DFT results

Compound & Case & Method & Remark & Result \\
\hline
NbI₄_ads → NbI₃_ads + I_ads on silicon-terminated NbSi₂(101̄2) & - & optB88-vdW//rev-vdW-DF2 & the same calculation in rev-vdW-DF2 missed its lab check; the surface itself rearranges & reaction barrier measured from the adsorbed reactant 0.19 eV \\
Ge(111), with one H on each top Ge atom & etch step (*Ge)GeHCl2 + HF(g) → *GeH + GeHCl2F(g) (HF breaking the last Ge-Ge back bond), 1.25 nm² cell & RPBE//r2SCAN+rVV10 & r2SCAN+rVV10 missed its lab check on barriers & forward barrier from the adsorbed state 1.98 eV; transition-state energy relative to the separated reactants 1.93 eV; ΔE‡_rev (adsorbed products → TS) 1.82 eV \\
hafnon (hafnium silicate) & migration of the indium interstitial, path: the lowest for long-range travel along one line, charge +3 & GGA-PBEsol & a rival form or path lies close; not checked against measurements & pressure derivative of the migration barrier, dE_m/dP -0.1 Å^3; slope of migration energy vs. tensile biaxial strain in the (001) plane -222 meV/%; slope of the hopping barrier versus tensile strain for uniaxial loading along [100] -105 meV/% \\
HMe-amd adsorbed on Al/Co-terminated CoAl(110) & HMe-amd: N,N'-dimethylacetamidine & optB88-vdW//rev-vdW-DF2 & the same calculation in rev-vdW-DF2 missed its lab check & binding energy to the surface (negative if bound) -1.80 eV; formation energy taking CH₄(g), NH₃(g) and H₂(g) as reference states 2.69 eV \\